Computed values

Formula & System & Functional & Remark & Result \\
\hline
cleavage of the Si–Si bond in the Si cluster model Si(OH)₃-SiH₃ by aqueous F⁻ & 1 M etchant, 6 more waters treated explicitly, associative channel & ωB97M-V/SMD//B3LYP-D4 & this method missed its lab check & Gibbs energy barrier at 25 °C (largest rise from the reactants or any minimum reached first) 39.4 kJ/mol; log10 of the Eyring rate per bond in s⁻¹ (25 °C, 1 mol/L of etchant) 5.9; log10 of the second-order Eyring rate constant per bond in L mol⁻¹ s⁻¹ (25 °C, dilute limit) 5.9 \\
dissociation of gaseous In(OH₂) into In and H₂O & - & PBE0-D3(BJ)//ωB97X-D3(BJ) & not checked against measurements & bond dissociation energy at 0 K 0.13 eV \\
0.25 ML O(fcc)/Ir(111)-(2×2) & N atom (bonded to 2 C and Zr, and to Ir of the surface; one of 2 alike) of intact adsorbed Zr(NMe2)4, at a coverage of 0.98/nm² & RPBE ΔSCF on r²SCAN+rVV10 geometries & its lab check passed, but had no case like this & core-level N 1s binding energy (from the Fermi level, calibrated to one measured line) 397.82 eV \\
clean Si0.25Ge0.75(001)-2×1 & band of the Si-H stretch of SiH3 bonded to Si (the higher in wavenumber of 2 such; one mode per cell) at the reacting site after the step Si2H6(g) → Si2H5* + H* (at the two atoms of one dimer (bare Si and bare Si)), 2.5 nm² supercell & PBEsol & the product may have lower forms & harmonic wavenumber 2114 cm-1 \\